Calculated properties

r2SCAN+rVV10 run on RaGaSnH in P3m1 finished: energy above the ground-state hull = 0.0 meV atom⁻¹, cohesive energy = 3.20 eV/atom, D_calc = 6.83 g/cc, formation energy per atom including spin-orbit coupling = -0.574 eV/atom
r2SCAN+rVV10 run on Rb2Zn2AsP in P-6m2 finished: principal component of the electric field gradient at the rubidium site = -6.08 ×10²¹ V/m², asymmetry parameter of the electric field gradient at Rb = 0.00, magnitude of the Rb quadrupole coupling constant = 19.6 MHz, highest NQR transition frequency for Rb = 9.81 MHz, principal component of the electric field gradient at the arsenic site = -3.63 ×10²¹ V/m², asymmetry parameter of the electric field gradient at As = 0.00
DFT (r2SCAN) run on Li6Te2S in I4/mmm finished: effective mass of holes in the a–b plane = 0.60 m₀, mh* along c = 1.3 m₀
DFT (r2SCAN) run on Ti4Nb3Rh in Pmmm finished: largest sphere-integrated spin magnetic moment = 0.60 μB
r2SCAN+rVV10 run on Cs4SnO4 in P21/c finished: mh* along b = 8.4 m₀, effective mass of holes at 11° to the bc-plane normal = 32 m₀, valence-band hole effective mass at an angle of 11° to c = 46 m₀
hybrid DFT (HSE06) run on SrNbF6 in R-3m finished: largest absolute integrated magnetization in any Nb atomic sphere = 0.50 μB
r2SCAN+rVV10 run on Na4PbGe2Se6 in C2 finished: VB1–VB2 splitting = 0.60 eV
DFT (r2SCAN) run on V2Ru2Ge in R-3m finished: reflectivity for light of wavelength 450 nm = 63 %, reflectivity for light of wavelength 550 nm = 58 %, reflectivity for light of wavelength 633 nm = 56 %, reflectivity for light of wavelength 650 nm = 56 %
r2SCAN+U+rVV10 run on Cs2MnI6 in Fm-3m finished: net spin moment = 0.34 Bohr magnetons per atom
DFT (r2SCAN) run on MgV2Ru3 in P4/mmm finished: DOS at the Fermi level = 0.44 per eV per atom
hybrid DFT (HSE06) run on TlCu2SnCl8 in P-1 finished: calculated minimum direct energy gap = 1.05 eV, calculated Eg (with SOC) = 1.02 eV
DFT (r2SCAN) run on Ca2Pd3Bi2 in C2/m finished: average volume of calcium atoms by Bader partitioning = 14.5 Å3, average volume of palladium atoms by Bader partitioning = 23.5 Å3, average volume of bismuth atoms by Bader partitioning = 30.9 Å3
r2SCAN + SOC run on Cs3U2O6(PO4) in C2/c finished: spin splitting of the valence band = 0.00 meV, coefficient α of the SOC-induced valence-band spin splitting = 0.00 eV Å, spin splitting ΔCB = 0.00 meV, conduction-band spin-splitting constant α = 0.00 eV Å
r2SCAN+rVV10 run on RbAg2PSe2S2 in C2 finished: effective mass of electrons along the crystallographic b axis = 0.22 m₀, effective electron mass at 14° to the c direction = 0.26 m₀, electron mass in a direction 14° away from the perpendicular to the b–c plane = 0.37 m₀
DFT (r2SCAN) run on ScPdIn in P-62m finished: interband imaginary permittivity ε″ at 0.5 eV = 23, interband imaginary permittivity ε″ at 0.75 eV = 25, interband imaginary permittivity ε″ at 1 eV = 35, interband imaginary permittivity ε″ at 1.25 eV = 32, interband imaginary permittivity ε″ at 1.5 eV = 29, interband imaginary permittivity ε″ at 2 eV = 23
DFT (r2SCAN) run on BaSrCa2Cu in P4/mmm finished: elastic stiffness constant C11 = 36.6 GPa, elastic stiffness constant C12 = 9.2 GPa, elastic stiffness constant C13 = 9.3 GPa, elastic stiffness constant C33 = 36.9 GPa, elastic stiffness constant C44 = 10.3 GPa, elastic stiffness constant C66 = 11.8 GPa
DFT (r2SCAN) run on Mg8Au2In3 in Cmmm finished: lightness in the CIE L*a*b* color space = 87, colour parameter a* = 4, CIELAB b* = 3, CIELAB chroma = 5
DFT (r2SCAN) run on Li2Mg2NiPtIn2 in P-4m2 finished: unscreened Drude plasma energy = 6.72 eV, minimum unscreened ħω_p over polarizations = 6.42 eV, energy of the lowest plasmon mode = 12.76 eV, plasmonic FOM (−Re ε/Im ε) at 633 nm = 0.76, solar absorptance of an opaque sample = 30 %, visible light transmission (VLT) through a 10 nm film = 43 %
DFT (r2SCAN) run on chalcopyrite MgSiP2 in I-42d finished: VB1–VB2 splitting = 0.21 eV
DFT (r2SCAN) run on SrIr2CuGa4 in R-3m, recoil-free γ-ray resonance absorption by iridium-193 finished: isomeric shift of iridium referred to Ir metal = 0.36 mm/s
r2SCAN+rVV10 run on AsTe in P-1 finished: calculated Eg (with SOC) = 0.00 eV
DFT (r2SCAN) run on Ba2Au4ZnGe3 in P-4m2 finished: ρλ along the worst axis = 30.2 ×10⁻¹⁶ Ω m²
DFT (r2SCAN) run on Ca2MgRuO6 in C2/m finished: elastic stiffness constant C11 = 257 GPa, elastic stiffness constant C12 = 83.8 GPa, elastic stiffness constant C13 = 111 GPa, elastic stiffness constant C22 = 240 GPa, elastic stiffness constant C23 = 96.5 GPa, elastic stiffness constant C33 = 255 GPa
r2SCAN+U run on Cu6FeO8 in Fm-3m finished: electron occupation of the 3d subshell per copper atom = 9.2, copper 3d band centre (filled states only, Fermi level at zero) = -4.27 eV, electron occupation of the 3d subshell per iron atom = 5.6, iron 3d band centre (filled states only, Fermi level at zero) = -6.52 eV, electron occupation of the 2p subshell per oxygen atom = 5.1, oxygen 2p band centre (filled states only, Fermi level at zero) = -3.95 eV